Calculated properties

Ti2Mn3Al [P63/mmc] / anisotropic Eliashberg theory in PBEsol / anisotropic Eliashberg T_c: 0.4 K
Ti3Nb2Mn6Al [P-3m1] / anisotropic Eliashberg theory in PBEsol / anisotropic Eliashberg T_c: 4.7 K
ThCoSn [P-62m] / anisotropic Eliashberg theory in PBEsol / anisotropic Eliashberg T_c: 0.0 K
LaCoC [P42/mmc] / anisotropic Eliashberg theory in PBEsol / anisotropic Eliashberg T_c: 0.1 K
L12 Ni3Ge [Pm-3m] / anisotropic Eliashberg theory in PBEsol / anisotropic Eliashberg T_c: 0.0 K